{"formula": "WCoPt2", "sg": "I4/mmm", "xc": "HSE06", "density of states within about 0.2 eV of the Fermi level [states/eV per atom]": 0.466, "spin polarisation near the Fermi level [%]": -21.75, "largest spin moment on one atom [μB]": 2.300}
{"formula": "TlInSe", "sg": "C2/m", "xc": "HSE06", "density of states within about 0.2 eV of the Fermi level [states/eV per atom]": 0.127}
{"formula": "PbMn2I6", "sg": "C2/m", "case": "sheet, 1 layer", "xc": "HSE12s", "ionization potential [eV]": 6.74}
{"formula": "GeS2", "sg": "I-42d", "case": "Pd substituting for Ge, 1 in 10", "xc": "PBEsol", "substitution energy [eV]": 2.50}
{"formula": "LiAg4Cu", "sg": "Amm2, orthorhombic", "xc": "HSE06", "calculated band gap [eV]": 0.00}
{"formula": "BaZnAlSi2", "sg": "I-4m2, tetragonal", "xc": "r²SCAN", "lattice constant a [Å]": 4.522}
{"formula": "AgCuAl4 (11-20)", "sg": "P3m1, trigonal", "case": "4.2-Å-thick slab", "xc": "HISS", "calculated band gap [eV]": 0.00}
{"formula": "Ca3BPO3", "sg": "P63/mmc", "case": "neutral P-on-B antisite, 48-atom cell, from the pure elements", "xc": "r²SCAN", "formation energy [eV]": 2.01}